Compound; Space group; System; measured; Method; Remark; Result
Ta2NiAl3; P63/mmc, hexagonal; -; -; EAM (force field); doubtful: it relaxed to a cell whose proportions differ from the given one's by over 8%; bulk modulus 123 GPa
SiBi3S6; Cmc21; Ga substituting for Si, 1 in 4; -; PBEsol; -; "lattice constant a 10.90 Å; lattice constant b 13.67 Å; lattice constant c 6.550 Å; mean distance from the doped site to its 4 nearest neighbours 2.290 Å; change in volume per atom -0.161 %"
HfVCo4; F-43m, cubic; zirconium dopant on a hafnium site (Zr_Hf), 1-in-4 replacement; -; LDA; doubtful; net spin moment of the cell 0.252 μB
SnGe5Te6; Pm, monoclinic; neutral tellurium self-interstitial (Te_i), 24-atom host supercell; -; HSE06; -; calculated gap between filled and empty levels 0.000 eV
Hf6InN; R-3; neutral In-on-Hf antisite, 32-atom cell, from the pure elements; -; r2SCAN; -; defect formation energy 0.79 eV
Ti2CrIr; P4/mmm; Mn substituting for Cr, 25% Mn; -; r2SCAN; doubtful; "net spin moment of the cell 2.584 μB; largest spin moment on one atom 1.405 μB"
BaHfAsPO8; Cm, monoclinic; -; -; HSE06; -; volume 15.5 Å³/atom
Cu2GeSTe2; Imm2; (100) surface, 4.2 Å film; -; r2SCAN; -; electron affinity 3.91 eV
CsHg2GaSe4; -; (001) thin film, slab thickness of about 9 Å, indexed in the ordered cell, Hg atoms nearest the surface replaced with Zn; -; vdW-DF; -; electron affinity 3.58 eV
Al5PAs2Sb2; R3m, rhombohedral; neutral antimony antisite on the arsenic site (Sb_As) (site 1 of 2), relative to the pure elements, supercell of 70 atoms; -; PET-OMat-S (machine-learned potential); -; defect formation energy 0.67 eV
WRh; -; (110) thin film, approximately 8 Å thick, {100} in cubic notation, with iridium replacing the outermost rhodium; -; PBEsol; -; work function 4.97 eV
MnNiF6; R-3; -; a = 4.91, c = 13.17 Å (LiSbF6 type); r2SCAN; -; "lattice constant a 4.904 Å; lattice constant c 13.15 Å"
ScAgGa; P-62m, hexagonal; -; -; MACE-MPA-0 (machine-learned potential); -; energy of formation -0.41 eV/atom
(11-20)-oriented SrMgNiGa surface; R3m, rhombohedral; t_film = 4.2 Å; -; MS-PBEl; doubtful; density of states within about 0.2 eV of the Fermi level 0.853 states/eV per atom
TaS4; C2/c, monoclinic; -; -; TM; -; "calculated widest gap near the Fermi level 0.612 eV; calculated gap between filled and empty levels 0.612 eV"
BiTe2Cl4; P-1, triclinic; -; -; M06-HF; -; calculated band gap 5.60 eV